Computed values

Mg2Cd2TeSe3 [Cm, no. 8]; WC (remark: doubtful); harmonic mean of the directional hole effective masses 0.641 m0